{"compound": "CdHgSe2", "space_group": "P-4m2", "method": "DFT (PBE)", "Debye temperature ΘD from the average sound velocity [K]": 158.0}
{"compound": "Ca3Ag3AsP2", "space_group": "#189", "method": "PET-MAD-S 1.6 (machine-learned potential)", "Debye temperature ΘD from the average sound velocity [K]": 340.9}
{"compound": "SnSiGe2", "space_group": "#8", "method": "GFN1-xTB (tight binding)", "Debye temperature ΘD from the average sound velocity [K]": 286.4}
{"compound": "MoCrC2", "space_group": "#164", "method": "DFT (PBEsol)", "Debye temperature ΘD from the average sound velocity [K]": 881.4}
{"compound": "Hf4CN3", "space_group": "#221", "method": "DFT (PBE)", "Debye temperature ΘD from the average sound velocity [K]": 529.4}
{"compound": "L12 PtAu3", "method": "PET-MAD-S 1.6 (machine-learned potential)", "Debye temperature ΘD from the average sound velocity [K]": 170.5}
{"compound": "In4AlPAs4", "space_group": "#160", "method": "PET-MAD-S 1.6 (machine-learned potential)", "Debye temperature ΘD from the average sound velocity [K]": 260.9}
{"compound": "ScAlN2", "space_group": "#123", "method": "DFT (PBE)", "Debye temperature ΘD from the average sound velocity [K]": 968.4}
{"compound": "KNaTaNbO6", "space_group": "#47", "method": "MACE-MPA-0 (machine-learned potential)", "Debye temperature ΘD from the average sound velocity [K]": 602.9}
{"compound": "FePCl", "space_group": "Pmn21", "method": "DFT (PBE)", "Debye temperature ΘD from the average sound velocity [K]": 478.1}
{"compound": "CsRbKCrF6", "space_group": "#216", "method": "MACE-MPA-0 (machine-learned potential)", "Debye temperature ΘD from the average sound velocity [K]": 225.9}
{"compound": "KNaZn2F6", "space_group": "#225", "method": "DFT (PBE)", "Debye temperature ΘD from the average sound velocity [K]": 404.9}